DFT results

Y3GaAlN5 (space group No. 8) was studied in GGA-PBEsol, where its average distance from the Y site to its 5 nearest neighbors equals 2.348 Å.